First-principles data

## Al3ZnAg4La2 (C222), silicon-for-aluminum substitution (Si(Al)) (4-fold site), 1 in every 9 substituted
optPBE-vdW results
D(E) averaged from about 0.4 eV below to about 0.4 eV above EF: 0.640 states/eV per atom

## Sn4Se4S (Cm)
MACE-MPA-0 (machine-learned potential) results
highest Γ-point phonon frequency of the simulation cell: 181.5 cm⁻¹
ΔH_mix relative to Sn4S5 (I4/m) and Sn4Se5 (I4/m): 0.982 meV/atom

## ZnLi2SiS4 (100) (I-4), slab thickness = 11.1 Å
r²SCAN results
calculated direct band gap: 3.525 eV

## Ta2Se (P4/nmm)
HSE06+D3(BJ) results
D(E) averaged from about 0.4 eV below to about 0.4 eV above EF: 0.386 states/eV per atom